Calculations on Sr4GeP4 (#137) with r2SCAN+rVV10 yield an electron mass (in the ab plane) of 0.49 m_e and an electron mass (along c) of 2.1 m_e. Calculations on CaAgIrF6 (#163) with r²SCAN yield a gap slope with pressure of 8.5 meV/GPa, a calculated gap slope with log volume of -0.23 eV, a calculated least direct gap slope with log volume of -0.23 eV and a hydrostatic bulk modulus of 27.3 GPa. Calculations on C18H18N2 (P-1) with r2SCAN+rVV10 yield a distance to the next valence band of 0.11 eV. Calculations on Mg5ZrPd6 (Immm) with r²SCAN yield an elastic constant (C44) of 57.4 GPa, an elastic constant (C55) of 11.7 GPa and an elastic constant (C66) of 51.9 GPa. Calculations on KAmSe2 (R-3m) with r2SCAN+rVV10 yield a reflectance (450 nm) of 17 %, a reflectance (550 nm) of 24 %, a reflectance (633 nm) of 21 % and a reflectance (650 nm) of 21 %. Calculations on NiPd3Zn12 (#123) with r²SCAN yield a states at the Fermi level of 0.29 per eV per atom. With r²SCAN, we obtain for TaW4Ir5 (#123) a bulk modulus of 346 GPa. Calculations on YbIr2Si2 (#139) with r²SCAN yield a net moment of 0.1 μB per atom. With r²SCAN, we obtain for LiRhF6 (R-3) a gap slope with pressure of 1.3 meV/GPa, a calculated gap slope with log volume of -0.03 eV, a calculated least direct gap slope with log volume of -0.03 eV, a log moment slope with log volume of 0.07 and a hydrostatic bulk modulus of 20.6 GPa. With r²SCAN, we obtain for YZnGe2 (#139) an interband ε2 (3 eV) of 19 and an interband ε2 (5 eV) of 8.4. With r²SCAN, we obtain for Mn2Pt5Zn (#55) an electrons per atom (filled shells, Mn 3d) of 5.5, a band centre from the Fermi level (filled shells, Mn 3d) of -2.98 eV, an electrons per atom (filled shells, Pt 5d) of 9.1, a band centre from the Fermi level (filled shells, Pt 5d) of -3.32 eV, an electrons per atom (filled shells, Zn 3d) of 10 and a band centre from the Fermi level (filled shells, Zn 3d) of -7.20 eV. Calculations on TaVPdAu (#99) with r²SCAN yield a states at the Fermi level of 0.40 per eV per atom.